DFT results

crystal	symmetry	theory	mean atomic volume [Å^3/atom]
monoclinic Cs6Tl2YTe4F23	C2/m, #12	r2SCAN+rVV10	21